Computed values

- Ru (space group P6_3/mmc), vanadium atoms randomly occupying ruthenium lattice sites, 3.1 defects per 100 lattice sites, static lattice, directionally averaged: LDA + Kubo-Greenwood on PBEsol geometries ρ_res 6.3 micro-ohm cm, residual electrical resistivity normalized by defect concentration 2.0 μΩ cm per % of sites
- Ir (space group Fm-3m), random distribution of Sn on the Ir sublattice, 2.9 defects per 100 lattice sites, static lattice, directionally averaged: PBEsol + Kubo-Greenwood ρ_res 12.6 micro-ohm cm, residual electrical resistivity normalized by defect concentration 4.4 μΩ cm per % of sites